DFT results

r²SCAN run on RuPt4NiSi4 (Amm2), +1% uniaxial strain along [100] finished: N(E) within ~0.2 eV of EF = 0.461 states/eV per atom, strain energy = 0.938 meV per atom, σ_uniaxial (tensile > 0) = 1.985 GPa
r2SCAN+D3(BJ) run on barium gallium germanide (Ba3Ga4Ge2) (C2/m, #12), (001) in-plane biaxial strain of +1.5% finished: N(E) within ~0.2 eV of EF = 0.382 states/eV per atom
mBEEF run on La2NiLiGe4 (Amm2), on the lattice of La2NiCuGe4 finished: N(E) within ~0.2 eV of EF = 0.318 states/eV per atom
rSCAN run on CaIrIn2 intermetallic (Cmcm, #63), fixed SrIrIn2 cell finished: N(E) within ~0.2 eV of EF = 0.537 states/eV per atom
LDA+U+SOC run on gadolinium copper silicide (GdCuSi) (P63/mmc, #194), (10-10) in-plane biaxial strain of -3% finished: N(E) within ~0.2 eV of EF = 0.374 states/eV per atom, largest atomic spin magnetic moment = 6.871 μB, largest absolute orbital contribution to an atom's magnetic moment = 0.008 μB
GGA-PBEsol run on Fe3Pt4Si (I4/mmm), on the lattice of Fe3Co4Si finished: N(E) within ~0.2 eV of EF = 1.014 states/eV per atom, spin polarization around the Fermi energy = -55.13 %, elastic constant C11 = 753.5 GPa, elastic constant C12 = 324.3 GPa, elastic constant C13 = 660.8 GPa, elastic constant C33 = 414.5 GPa
r²SCAN run on niobium tungsten molybdenum selenide (NbWMoSe6) (P3m1, #156) finished: N(E) within ~0.2 eV of EF = 0.305 states/eV per atom
r²SCAN run on NbW2S3Te3 (Cm, #8), (100) in-plane biaxial strain of +1.2% finished: N(E) within ~0.2 eV of EF = 0.355 states/eV per atom
r²SCAN run on Ir3TiAl4 intermetallic (P2/m, #10) finished: N(E) within ~0.2 eV of EF = 0.417 states/eV per atom
GGA-PBEsol run on strontium rhodium phosphide (SrRh4P3) (P4/mmm, #123) finished: N(E) within ~0.2 eV of EF = 0.343 states/eV per atom, isotropic shear modulus μ (Hill approximation) = 66.50 GPa, polycrystalline Young's modulus (Hill) = 169.4 GPa, elastic constant C11 = 276.5 GPa, elastic constant C12 = 145.5 GPa, elastic constant C13 = 72.42 GPa
optB88-vdW run on Nb2SiSTe (P3m1) finished: N(E) within ~0.2 eV of EF = 0.385 states/eV per atom
DFT-LDA run on Ca2Hg3Cu2 intermetallic (C2/m, #12) finished: N(E) within ~0.2 eV of EF = 0.455 states/eV per atom
revTPSS run on sodium copper lanthanum antimonide (NaCu2LaSb2) (P-3m1, #164) finished: N(E) within ~0.2 eV of EF = 0.146 states/eV per atom
MS0 run on niobium molybdenum magnesium carbide (NbMoMgC) (P-3m1, #164) finished: N(E) within ~0.2 eV of EF = 0.598 states/eV per atom
MS2 run on Nb2TaMo6 intermetallic (C2/m, #12) finished: N(E) within ~0.2 eV of EF = 0.498 states/eV per atom
HSE run on disilicon tritelluride (P-31m, #162) finished: N(E) within ~0.2 eV of EF = 0.315 states/eV per atom